| Compound | Symmetry | System | Theory | Result |
|---|---|---|---|---|
| PdPtZn | No. 63 | - | r2SCAN meta-GGA | ε″ (interband, 3 eV) 9.4; ε″ (interband, 5 eV) 5.5 |
| (H3O)SbBr6·2H2O | No. 14 | 121Sb Mössbauer spectrum | r2SCAN+rVV10 | chemical isomer shift of antimony with respect to InSb 2.65 mm/s; electric quadrupole interaction parameter eQV_zz for antimony -0.53 mm/s; antimony electric field gradient (V_zz) 1.20 ×10²¹ V/m²; η of the EFG at Sb 0.91 |